First-principles data

Calculations on the (10-11) surface of TaFe2 [P63/mmc] (ending in half a plane of Ta over 2 Fe and, on the other side, ending in half a plane of Ta over TaFe) with r2SCAN yield an avg. surface energy γ<sub>s</sub> of 2.98 J/m2 and a mean direction-averaged surface stress (tensile positive) of 1.8 N/m.
With r2SCAN+rVV10 with HSE06 band edges, we obtain for N<sub>Se</sub> in AgGaTeSe [Cc] (in the growth that favours it most) a formation energy with the Fermi level at midgap of 2.29 eV.
With r2SCAN, we obtain for the (10-11) surface of YbNi<sub>3</sub> [R-3m] (Yb termination above Ni) a work function Φ of 2.92 eV.
Calculations on SrV2O6 [Pnma] with r2SCAN yield a heat of formation of -2.82 eV/atom.